Simulation summary

| Compound | Symmetry | Theory | B0 [GPa] |
|---|---|---|---|
| ZrMnPt6 | Fm-3m | r2SCAN meta-GGA | 229 |